{"compound": "KNa2YCl6", "space_group": "R3", "method": "r2SCAN+rVV10", "electron effective mass m* [m_e]": 12.00}